First-principles data

[rigid-ion Morse (force field)] Mg2NiO3 in P-3m1, (11-20) surface, 8.9 Å film: E_surf = 2.03 J/m2
[PET-OMat-S (machine-learned potential)] tetragonal silver chloride in P4₂/mnm, (100) facet, 7.1 Å slab: E_surf = 0.05 J/m2
[PBEsol] monoclinic RuBiAs in P2₁/c, (010) facet, 6.4 Å slab: E_surf = 1.08 J/m2
[PBEsol] Rb2SiH5F in I4mm, (100) surface, 8.6 Å film: E_surf = 0.20 J/m2
[PBEsol] tetragonal Au₅Ag₂Cu in I4/mmm, (100) facet, 8.0 Å slab: E_surf = 1.26 J/m2
[HISS] Ir4CuGa3 in I4/mmm, (100) surface, 4.2 Å film (remark: doubtful: it includes the strain energy of another functional's geometry): E_surf = 2.31 J/m2
[PBEsol] monoclinic In₄GaAs₄Sb in Cm, (010) facet, 8.6 Å slab: E_surf = 0.50 J/m2
[WC] tetragonal Zr₃Mn₂Zn in P4/mmm, (110) facet, 9.0 Å slab (remark: doubtful: it includes the strain energy of another functional's geometry): E_surf = 2.07 J/m2
[HSE12s] orthorhombic BaMg₅Pt₂ in Immm, (010) facet, 12.2 Å slab (remark: doubtful: it includes the strain energy of another functional's geometry): E_surf = 0.72 J/m2
[r2SCAN] tetragonal BeCd₂SeTe₂ in I-4m2, (100) facet, 6.4 Å slab: E_surf = 0.35 J/m2
[HSE06] tetragonal PdAuAgIn in I-4m2, (100) facet, 10.4 Å slab (remark: doubtful: it includes the strain energy of another functional's geometry): E_surf = 0.94 J/m2
[SevenNet-0 (machine-learned potential)] orthorhombic Ni₅Ge in Cmmm, (100) facet, 5.3 Å slab: E_surf = 1.72 J/m2
[HSE06] tetragonal Ca₃Mg₄La in P4/mmm, (110) facet, 5.5 Å slab (remark: doubtful: it includes the strain energy of another functional's geometry): E_surf = 0.62 J/m2
[r2SCAN] Ti3Pd2 in P4/mmm, (110) surface, 6.0 Å film: E_surf = 1.85 J/m2
[HISS] tetragonal Mg₅Rh₄In in P4/mmm, (110) facet, 4.4 Å slab (remark: doubtful: it includes the strain energy of another functional's geometry): E_surf = 1.52 J/m2
[HSE06] monoclinic Ta₃Mo₈ in C2/m, (001) facet, 11.9 Å slab (remark: doubtful: it includes the strain energy of another functional's geometry): E_surf = 3.57 J/m2
[HSE06] cubic La₂IrPd in Fm-3m, (110) facet, 10.1 Å slab (remark: doubtful: it includes the strain energy of another functional's geometry): E_surf = 0.75 J/m2
[r2SCAN] Zr5In in Cmmm, (100) surface, 4.4 Å film: E_surf = 1.50 J/m2
[PBEsol] tetragonal SrGa₆ in P4/nbm, (101) facet, 11.9 Å slab (remark: doubtful: the cells may differ in a second way, such as a distortion that only some of them made, so their differences needn't come from the stated change): E_surf = 0.76 J/m2
[PBEsol] tetragonal Mg₃PtAu₂ in P4/mmm, (101) facet, 12.1 Å slab: E_surf = 1.34 J/m2
[r2SCAN] tetragonal HfZr₂Cu in P4/mmm, (110) facet, 11.1 Å slab: E_surf = 1.79 J/m2
[MACE-MPA-0 (machine-learned potential)] monoclinic Sc₃PdGe₃ in C2/m, (100) facet, 9.5 Å slab: E_surf = 1.30 J/m2
[PET-OMAD-S (machine-learned potential)] orthorhombic TaPt in Pmma, (001) facet, 19.9 Å slab: E_surf = 2.45 J/m2
[HSEsol] Pt3Pd7 in C2/m, (100) surface, 20.6 Å film (remark: doubtful: it includes the strain energy of another functional's geometry): E_surf = 2.06 J/m2